Simulation summary

Hf3RhCu2Al3 in P31m, Zn substituting for Al, 1 in 9
functional: DFT (r2SCAN)
DOS within ~0.4 eV of EF: 0.604 states/eV per atom

WMoSTe3 in Cm, Cr substituting for W, 1 in 4
functional: hybrid DFT (HSE06)
calculated largest eigenvalue gap in the neighborhood of the Fermi level: 0.634 eV
calculated HOMO-LUMO gap: 0.634 eV

MgS in Pmmn, Au substituting for Mg (site 2 of 2), 1 in 24
functional: hybrid DFT (HSE06)
unit-cell parameter a: 4.071 Å
lattice parameter b: 12.44 Å
unit cell dimension c: 5.805 Å
mean distance between the dopant and its 4 nearest neighbours: 2.531 Å
relative change in volume per atom: -0.042 %

wurtz-stannite CdAg2GeS4, Si_Ge, 1 of 4 replaced
functional: LC-ωPBE
calculated largest eigenvalue gap in the neighborhood of the Fermi level: 6.837 eV
calculated HOMO-LUMO gap: 6.837 eV
observed: undoped CdAg2GeS4 (orthorhombic, Pna2_1, Pna21): band gap 2.32 eV

Hg3Cd3Se2Te4 in P1, #1, Bi_Te (4-fold site), 1 of 8 replaced
functional: PET-OMAD-S (machine-learned potential)
substitution energy: 1.02 eV

MgGeP2 (magnesium germanium phosphide) in I-42d, #122, W_Mg, dopant: W, 25%
functional: DFT (r2SCAN)
unit-cell parameter a: 5.643 Å
unit cell dimension c: 10.96 Å
mean distance between the dopant and its 4 nearest neighbours: 2.330 Å
relative change in volume per atom: -0.757 %

In6N3PAs2 in Cm, #8, O_N (site 2 of 3), 1 of 9 replaced
functional: DFT (PBEsol)
calculated HOMO-LUMO gap: 0.000 eV

Mo3NbS8, neutral v_Mo (site 2 of 3) in a sheet, 36 atoms/cell
functional: r2SCAN+rVV10
work function φ: 6.05 eV